{"compound": "Na₂VS₂F", "space_group": "C2/m", "method": "DFT (PBEsol)", "volume [Å³/atom]": 16}
{"compound": "RuCu3Al3", "space_group": "R3m", "system": "-1% uniaxial strain along [11-20]", "method": "DFT (PBEsol)", "volume [Å³/atom]": 13}
{"compound": "La₂Y₃PdPt", "space_group": "P-1", "system": "(001) biaxial strain, ε = +0.75%", "method": "DFT (PBEsol)", "volume [Å³/atom]": 27}
{"compound": "RbTlCu₂H₄", "space_group": "F-43m", "method": "DFT-LDA", "volume [Å³/atom]": 13}
{"compound": "ZrRuOsAl", "space_group": "F-43m", "method": "r2SCAN meta-GGA", "volume [Å³/atom]": 15}
{"compound": "Ni₅In", "space_group": "Cmmm", "system": "opposite spins on successive (100) layers", "method": "DFT (PBEsol)", "volume [Å³/atom]": 12}
{"compound": "Sc₃Ni₄Zn₂", "space_group": "C2/m", "method": "r2SCAN meta-GGA", "volume [Å³/atom]": 15}
{"compound": "Ba2TiSnO6", "space_group": "P4/mmm", "system": "+1.5% uniaxial strain along [001]", "method": "rigid-ion Morse (force field)", "volume [Å³/atom]": 14}
{"compound": "HgZnSn2Sb4", "space_group": "Fmm2", "method": "r2SCAN meta-GGA", "volume [Å³/atom]": 33}
{"compound": "Sr₂GaSe₄", "space_group": "P2₁/c", "method": "r2SCAN meta-GGA", "volume [Å³/atom]": 28}
{"compound": "CoInGe", "space_group": "P4/nmm", "method": "DFT (PBEsol)", "volume [Å³/atom]": 16}
{"compound": "Ta₂TiSiC₄", "space_group": "P3m1", "method": "N12", "volume [Å³/atom]": 12}
{"compound": "Ta₃VC₄", "space_group": "Pm-3m", "system": "uniaxial strain ε = -0.8% along [001]", "method": "DFT (PBEsol)", "volume [Å³/atom]": 10}
{"compound": "ordered In₀.₈Al₀.₂As", "space_group": "Cm", "system": "(100) biaxial strain, ε = +1.5%", "method": "HSE06 hybrid DFT", "volume [Å³/atom]": 28}
{"compound": "Rb2BaIrO4", "space_group": "P-4m2", "method": "r2SCAN meta-GGA", "volume [Å³/atom]": 19}
{"compound": "Sc₄Ni₃In", "space_group": "R-3m", "method": "PET-OMat-S (machine-learned potential)", "volume [Å³/atom]": 18}
{"compound": "ordered SnPbSe₀.₅Te₁.₅", "space_group": "Cmmm", "system": "at 3 GPa", "method": "TM", "volume [Å³/atom]": 30}
{"compound": "SnGe3Te4", "space_group": "Pmmm", "system": "at 2 GPa", "method": "MACE-MPA-0 (machine-learned potential)", "volume [Å³/atom]": 27}
{"compound": "ordered ZnSn₀.₅Ge₀.₅N₂", "space_group": "Pmn2₁", "system": "(010) biaxial strain, ε = +0.75%", "method": "PET-MAD-S 1.6 (machine-learned potential)", "volume [Å³/atom]": 12}
{"compound": "Ba3Nb2SnO9", "space_group": "P-3m1", "system": "+2% biaxial strain in the (10-10) plane", "method": "r2SCAN meta-GGA", "volume [Å³/atom]": 14}
{"compound": "Ru₃Cu₂Al₅", "space_group": "P2/m", "method": "r2SCAN meta-GGA", "volume [Å³/atom]": 13}
{"compound": "Ni₃CuInBi", "space_group": "P-6m2", "method": "r2SCAN meta-GGA", "volume [Å³/atom]": 15}
{"compound": "BaNbP₂O₈", "space_group": "P-3m1", "method": "MACE-MPA-0 (machine-learned potential)", "volume [Å³/atom]": 15}
{"compound": "ordered Sn₀.₅Si₁.₅GeC", "space_group": "Cm", "system": "at 3 GPa", "method": "r2SCAN meta-GGA", "volume [Å³/atom]": 16}